Simulation summary

[rev-vdW-DF2//r2SCAN+rVV10] α-cristobalite SiO2(101) with 4.9 single silanols per nm², reaction O-AlBr2* + NH3 → O-AlBr(NH2)* + HBr (co-reactant's ligand exchange; following O-H* + AlBr3 → O-AlBr2* + HBr; the grafted Al is bonded to one O and one OH of the surface), 1.63 nm² cell (remark: not checked against measurements; includes a rearrangement of the surface): ΔE_ads of the pre-reaction complex (negative when bound) = -1.15 eV